* adsorbed CF3C(O)2CHC(CF3)O on Ir(211): rev-vdW-DF2 (remark: this method missed its lab check) formation energy (against H2O(g), CH4(g), HF(g) and H2(g)) 8.51 eV
* gaseous SiH(iPr), name: hydrido(isopropyl)silicon: ωB97M-V//ωB97X-D3(BJ) (remark: not checked against measurements) adiabatic electron affinity 0.71 eV
* hexagonal gallium nitride, Rh interstitial defect, μ_tot(q = 0) = 1 μB, μ_tot(q = -1) = 0 μB, q = 0 in a metastable atomic configuration: HISS (remark: such values missed their lab check) vertical emission energy if radiative (electron capture at charge 0) 0.14 eV, vertical photoionization energy (electron release from charge -1) 1.66 eV, vertical emission energy if radiative (hole capture at charge -1) 2.39 eV, vertical photoionization energy (hole release from charge 0) 3.92 eV
* polar orthorhombic (Pca21) Hf0.5Zr0.5O2 with Nb on 6.25% of the cation sites and N on 3.12% of the anion sites, stress-free, Hf15Zr15Nb2O62N2 SQS supercell, one configuration: PBEsol (remark: not checked against measurements) mean optical permittivity 5.57
* the gas-phase dissociation InF2Cl → InF2 + Cl: r2SCAN-D4//ωB97X-D3(BJ) (remark: not checked against measurements) bond dissociation energy at 0 K 3.53 eV
* bare Co(0001), C atom (bonded to H and 2 C, and to Co of the surface; C-C 1.43 to 1.44 Å, C-surface Co 2.39 Å) of intact adsorbed aniline, coverage 1.19 per nm²: PBEsol ΔSCF on r2SCAN+rVV10 geometries (remark: not checked against measurements) core-level C 1s binding-energy shift (relative to C bonded to H and 2 C in gaseous aniline, 1.39 and 1.39 Å from its heavy neighbours, after adding the adsorbate-free surface's work function) -0.20 eV
* surface reaction TiBr4* + AlH2* → AlH2Br* + TiBr3* on the Al-terminated γ-TiAl(110) surface: RPBE//rev-vdW-DF2 (remark: this method puts whole depositions too far uphill; a bond is so stretched that an adsorbate may be little more than its pieces; may include the slab's own magnetism) reaction energy (each species adsorbed separately) -0.27 eV
* ZrO2 (polar orthorhombic Pca2₁) doped with Ba on 3.12% of the cation sublattice and charge-balanced by vacancies on 1.56% of O sites, (111) film under +1% biaxial strain, one quasirandom Zr31BaO63 supercell, lowest of the unconstrained polarization-reversal paths found, 32 f.u. reversed: HSE06 on r2SCAN+rVV10 geometries computed band gap (at the transition state) 5.42 eV
* reaction AlH3(N(CH3)3)* → AlH3* + N(CH3)3* on Al/Ni-terminated NiAl(110) precovered with 1.8 (Cp) per nm², simulation cell of 1.64 nm² in the surface plane: r2SCAN+rVV10//rev-vdW-DF2 (remark: the same calculation in rev-vdW-DF2 missed its lab check on clean surfaces' barriers; only an estimate, as no saddle converged) activation barrier from the adsorbed reactant 1.12 eV, energy of the transition state relative to the gas-phase reactant -1.08 eV
* surface-bound AlBr on aluminum-terminated Al3Ti(110): rev-vdW-DF2 (remark: this method missed its lab check) adsorption energy (negative if bound) -2.11 eV, formation energy (against Al(s), HBr(g) and H2(g)) -1.73 eV
* the gas-phase silylation SiCl(CH3)3 + SiH4 → CH3SiCl(CH3)SiH3 + CH4: PW6B95-D3(BJ)//ωB97X-D3(BJ) (remark: not checked against measurements) activation enthalpy at 298 K (from separated reactants, singlet path) 298.8 kJ/mol
* clean Mo(110) surface, surface Mo atom (bonded to 10 Mo, and to 3 C of the adsorbate; 0.1 Å above the adsorbate-free surface's top heavy atom) beside reacted hexafluorobutadiene (split into C4F4 (on Mo) and 2 × F (on Mo)), θ = 0.89 nm⁻²: RPBE ΔSCF on r2SCAN+rVV10 geometries (remark: its lab check passed, but had no case like this; other products may be lower) core-level Mo 3d5/2 binding energy (from the Fermi level, calibrated to one measured line) 227.82 eV, core-level Mo 3d5/2 binding-energy shift (relative to the substrate's own line) -0.08 eV
* CH2 on the (0001) face of low-quartz SiO2 bearing 9.7 geminal silanol groups per nm², adsorbed without dissociation, 0.70/nm²: r2SCAN+rVV10 (remark: this method missed its lab check; at best metastable, as a reacted form is lower in r2SCAN+rVV10) adsorption energy (negative if bound) -0.78 eV
* wurtzite AlN with Sc on 25% of the cation sites, (0001) film at +3% biaxial strain, one quasi-random Al36Sc12N48 cell, lowest unconstrained path found for polarization reversal in 48 formula units: r2SCAN+rVV10 (remark: not checked against measurements) switching barrier 55.7 meV per formula unit
* wurtzite GaN with Y on 33.3% of the cation sites, (0001) film at -2% biaxial strain, one quasi-random Ga32Y16N48 cell: r2SCAN+rVV10 mean Bader charge of Ga 1.62 e, mean Bader charge of Y 1.97 e, mean Bader charge of N -1.73 e
* vacuum-separated ZrO2 (001) slab containing 6 cation planes and constructed from the non-centrosymmetric orthorhombic structure (space group Pca2_1), polar axis [001], 2 HF added to each side of the 27 Å² surface cell, positive and negative refer to the as-cut polarization: r2SCAN+rVV10 (remark: not checked against measurements; the film left that phase as it relaxed, and what it became depends on the search) mean bond length of F bound to 2 cations (at the polarization's positive face) 2.16 Å, mean Bader charge of F bound to 2 cations (at the polarization's positive face) -0.79 e, mean bond length of O bound to 3 cations (at the polarization's positive face) 2.08 Å, mean Bader charge of O bound to 3 cations (at the polarization's positive face) -1.29 e, mean bond length of OH bound to 2 cations (at the polarization's positive face) 2.16 Å, mean Bader charge of OH bound to 2 cations (at the polarization's positive face) -0.65 e
* gas-phase dissociation Te(iPr)Cl⁺ → Te(iPr)⁺ + Cl: ωB97M-V//ωB97X-D3(BJ) (remark: not checked against measurements) dissociation energy at 0 K 2.70 eV
* reaction Ru(MeCp)2(g) + 31/2 O2(g) → Ru(s) + 12 CO2(g) + 7 H2O(g): rev-vdW-DF2 (remark: this method missed its lab check, putting depositions too far uphill) electronic reaction energy -64.26 eV, reaction free energy with each gas at 1 bar (200 °C) -65.25 eV, reaction free energy with each gas at 1 bar (300 °C) -65.54 eV, reaction free energy with each gas at 1 bar (400 °C) -65.85 eV
* entrance-channel complex of the gas-phase MoOF4 + c-(OSiH2OSiH2) → MoO(OSiH2OSiH2F)F3 reaction, singlet; second reactant: a molecular model of a siloxane ring of two Si; surface modeled: silica: PW6B95-D3(BJ)//ωB97X-D3(BJ) (remark: not checked against measurements) enthalpy at 298 K relative to the separated reactants -75.2 kJ/mol
* bare TiN(100), diethyl sulfide adsorbed, 1.16 nm² cell: optB88-vdW//r2SCAN+rVV10 (remark: not checked against measurements) molecular adsorption energy (negative if bound) -1.06 eV
* gas-phase oxidative addition MoCp2 + CH4 → MoH(CH3)Cp2: ωB97X-D3(BJ) reaction entropy at 298 K and 1 bar -170.5 J/(mol K), zero-point contribution to the reaction enthalpy 11.4 kJ/mol
* rutile-type TiO2 with 4 substitutional Ta and 1 vacancy, both on the Ti sublattice, per 12 formula units, most stable configuration found, fully relaxed, Pm symmetry, ideal rutile axes, a ≤ b: r2SCAN+rVV10 (remark: this method missed its lab check; the rutile cell can't hold a distortion that may lower it; functionals disagree on whether it's polar; undoped rutile TiO2 comes out much too soft) soft-mode frequency along a 26 cm-1, soft-mode frequency along b 26 cm-1, soft-mode frequency along c 46 cm-1, soft-mode share of the ionic permittivity along a 0.66, soft-mode share of the ionic permittivity along b 0.61, soft-mode share of the ionic permittivity along c 0.85
* amorphous In-Ga-Zn oxide (In:Ga:Zn = 1:3:2), O atom (of a hydroxyl; neighbours Ga at 1.96 Å (which has 5 O), Zn at 2.21 Å (5 O); H at 0.966 Å; 0.97 Å from the defect) at interstitial H (charge -1; as a hydroxyl; nearest metals Ga at 2.4 Å, Zn at 2.6 Å, In at 2.9 Å, Zn at 3.0 Å and Zn at 3.0 Å): r2SCAN (remark: such values missed their lab check; a learned potential made the glass; metals trap two of the electrons, and in HSE06 such forms are almost never as stable as charge +1; includes a lasting rearrangement of the glass; the sign means little, as η is near 1) quadrupole coupling C_Q of ¹⁷O -7.16 MHz, field-gradient asymmetry η 0.98
* gaseous SeO2F⁺, rearranged, cation of: fluorodioxoselenium: ωB97M-V//ωB97X-D3(BJ) ground-state spin multiplicity 1
* gas-phase dissociative ionization e⁻ + SnHMe3 → SnMe3⁺ + H + 2 e⁻: r2SCAN-D4//ωB97X-D3(BJ) (remark: not checked against measurements) thermochemical threshold energy at 0 K 9.52 eV
* diamond cubic Si in Fd-3m, B on Si's site next to a vacancy of Si, net spin 1 μB at charge 0 and 2 μB at charge -1: HISS (remark: the spin is unsure; the carrier changes its orbital on the way; such barriers missed their lab check, and real ones can be far lower) Marcus capture barrier (electron capture at charge 0) 0.09 eV, Marcus capture barrier (hole capture at charge -1) 0.52 eV
* amorphous In-Ga-Zn-O (In:Ga:Zn = 1:1:4), Ga atom (neighbours O at 1.85, 1.86 and 1.87 Å; nearest metal Zn at 2.90 Å; 1.76 Å from the defect) with the most spin in its sphere at an O vacancy holding one H (charge 0; as H on metal; the missing O was bonded to 1 Ga and 2 Zn; nearest metals Ga at 1.8 Å, Zn at 1.9 Å, Zn at 2.1 Å, Zn at 3.2 Å and Zn at 3.2 Å): HSE06 on r2SCAN geometries (remark: a learned potential made the glass; this form is never the stable one in HSE06) net s spin on the atom (in its PAW sphere) 0.103 electrons, net p spin on the atom (in its PAW sphere) 0.113 electrons, net d spin on the atom (in its PAW sphere) 0.009 electrons
* aqueous conversion of [Sn(C6H4O2)(H2O)2] (distorted seesaw, singlet, ligand bound by 2 phenolic O) to [Sn(C6H4O2)(H2O)] (trigonal pyramidal, singlet, ligand bound by 2 phenolic O), balanced by liquid water; ligand, in any protonation state: catecholate: r2SCAN-D4/SMD//B3LYP-D4 with no outer waters (remark: not checked against measurements) standard Gibbs energy change at 25 °C -4.6 kJ/mol
* crystalline silicon (Fd-3m) with 3.9×10²⁰ cm⁻³ of gallium impurities occupying 0.781% of the lattice sites, periodic dopants in charge state q = 0, undoped lattice parameters from r2SCAN, w/o SOC: LAK on r2SCAN geometries (remark: not checked against measurements) shift on doping of the lowest level into which the valence band edge splits -0.475 eV, spectral weight of the lowest level into which the valence band edge splits 8 %, shift on doping of the second-lowest level into which the valence band edge splits 0.093 eV, spectral weight of the second-lowest level into which the valence band edge splits 91 %
* bare RuAl(110) surface, C atom (bonded to 3 H and Si; one of 3 alike) of intact adsorbed SiMe3(NMe2), θ = 1.00 nm⁻²: r2SCAN on r2SCAN+rVV10 geometries Bader charge of C (ground state) -0.73 e, range of the initial-state C 1s shifts over the like atoms (highest less lowest) 0.31 eV
* thermal ALD of RhAl on Al/Rh-terminated RhAl(110) using RhH(PF3)4, AlI3 and H2 in sequence, doses: 10 Pa for 2 s then 100 Pa for 10 s then 100 Pa for 10 s, with 5 s purges: a mean-field microkinetic model on optB88-vdW//rev-vdW-DF2 (worse than guessing on published processes) (remark: this model missed its lab check; growth from the precursor alone may be false; no growth of RhAl, with solid RhP2 favoured; that may be false, as this functional puts deposition too far uphill; not yet steady) net Al growth per cycle (200 °C) 0.0052 atoms/nm², net Rh growth per cycle (200 °C) 0.0052 atoms/nm²
* the transition state of the gas-phase silylation Rh(EtCp)(chd) + SiH4 → Rh(SiH3)(chd) + EtCpH, singlet path, step 2 of 2; EtCpH: 1-ethylcyclopentadiene, chd: 1,3-cyclohexadiene: ωB97X-D3(BJ) H-C distance (bond that the reaction forms) 1.43 Å, H-C Mayer bond order (bond that the reaction forms) 0.55